{"compound": "TaSiC2", "space_group": "Cm", "system": "Ga substituting for Si (site 1 of 2), 1 in 12", "method": "DFT-PBEsol", "energy of substitution [eV]": 0.82}
{"compound": "Zn2In2S5", "space_group": "No. 160", "system": "selenium at the sulfur position (next to 1 Zn), 1 in every 20 substituted", "method": "BEEF-vdW", "remark": "doubtful: it includes the strain energy of another functional's geometry", "energy of substitution [eV]": 0.37}
{"compound": "Sn3Ge13", "space_group": "No. 8", "system": "thallium at the tin position (site 3 of 3), 1 in every 6 substituted", "method": "DFT-r2SCAN", "energy of substitution [eV]": 1.01}
{"compound": "Sr2ScIr4Ge3", "space_group": "No. 115", "system": "indium at the germanium position (4-fold site), 1 in every 12 substituted", "method": "DFT-r2SCAN", "energy of substitution [eV]": -0.20}
{"compound": "Zr4TiC5", "space_group": "No. 12", "system": "sodium at the zirconium position (site 1 of 2), 1 in every 12 substituted", "method": "r2SCAN+SOC", "remark": "doubtful: it includes the strain energy of another functional's geometry", "energy of substitution [eV]": 7.15}
{"compound": "Co2Al5", "space_group": "No. 194", "system": "gallium at the cobalt position (12-fold site), 1 in every 8 substituted", "method": "MACE-MPA-0 (machine-learned potential)", "energy of substitution [eV]": 1.85}
{"compound": "cubic double perovskite Sr2AlTaO6", "system": "rhodium at the tantalum position, 1 in every 4 substituted", "method": "DFT-PBEsol", "energy of substitution [eV]": 9.15}
{"compound": "Hf5Ge3", "space_group": "No. 193", "system": "lead at the hafnium position (8-fold site), 1 in every 20 substituted", "method": "PET-OMat-S (machine-learned potential)", "energy of substitution [eV]": 3.10}
{"compound": "Zr4CoP", "space_group": "P4/mcc", "system": "Rh substituting for Co, 1 in 4", "method": "LAK", "remark": "doubtful: it includes the strain energy of another functional's geometry", "energy of substitution [eV]": -1.53}
{"compound": "Zr2AgIn", "space_group": "No. 139", "system": "magnesium at the indium position, 1 in every 8 substituted", "method": "r2SCAN+rVV10", "energy of substitution [eV]": 1.16}
{"compound": "InAlP2", "space_group": "No. 6", "system": "cadmium at the indium position (site 3 of 3), 1 in every 6 substituted", "method": "MACE-MPA-0 (machine-learned potential)", "energy of substitution [eV]": 0.33}
{"compound": "SrRu2O6", "space_group": "No. 162", "system": "selenium at the oxygen position, 1 in every 18 substituted", "method": "rev-vdW-DF2", "remark": "doubtful: it includes the strain energy of another functional's geometry", "energy of substitution [eV]": 2.56}
{"compound": "GdAgSi", "space_group": "P-62m", "system": "Hf substituting for Gd, 1 in 9", "method": "DFT-HSE06", "energy of substitution [eV]": 0.87}
{"compound": "tetragonal Cu2CdGeSe4", "system": "rhodium at the germanium position, 1 in every 4 substituted", "method": "PET-OMAD-S (machine-learned potential)", "energy of substitution [eV]": 1.25}
{"compound": "L12 FePd3", "system": "ruthenium at the iron position, 1 in every 8 substituted", "method": "DFT-HSE06", "remark": "doubtful: it includes the strain energy of another functional's geometry", "energy of substitution [eV]": 1.31}
{"compound": "Ca2Cu4Si3P", "space_group": "P4mm", "system": "As substituting for P, 1 in 4", "method": "AM05", "remark": "doubtful: it includes the strain energy of another functional's geometry", "energy of substitution [eV]": 0.42}
{"compound": "Ge4SeTe3", "space_group": "No. 8", "system": "arsenic at the tellurium position (site 2 of 2), 1 in every 9 substituted", "method": "DFT-HSE06", "remark": "doubtful: it includes the strain energy of another functional's geometry", "energy of substitution [eV]": 0.58}
{"compound": "Nb3Bi", "space_group": "Pm-3n", "system": "Ag substituting for Bi, 1 in 8", "method": "PET-OMAD-S (machine-learned potential)", "energy of substitution [eV]": 0.91}
{"compound": "Sc5Ge3", "space_group": "No. 193", "system": "sodium at the scandium position (15-fold site), 1 in every 20 substituted", "method": "DFT-PBEsol", "energy of substitution [eV]": 2.08}
{"compound": "Ga3Al5N7P", "space_group": "P3m1", "system": "Cd substituting for Al (site 1 of 5), 1 in 15", "method": "r2SCAN+D3(BJ)-ATM", "energy of substitution [eV]": 3.73}
{"compound": "NbAu2", "space_group": "No. 191", "system": "aluminum at the niobium position, 1 in every 9 substituted", "method": "DFT-r2SCAN", "remark": "doubtful", "energy of substitution [eV]": 0.73}
{"compound": "CaRuRhC2", "space_group": "I-4m2", "system": "Ag substituting for Ru, 1 in 5", "method": "DFT (LDA)", "remark": "doubtful: it includes the strain energy of another functional's geometry", "energy of substitution [eV]": 2.35}
{"compound": "Ta4V3Rh", "space_group": "P4/mmm", "system": "W substituting for Ta, 1 in 16", "method": "DFT-r2SCAN", "energy of substitution [eV]": 0.12}
{"compound": "RuI3", "space_group": "No. 193", "system": "iron at the ruthenium position, 1 in every 6 substituted", "method": "rVV10", "energy of substitution [eV]": -0.10}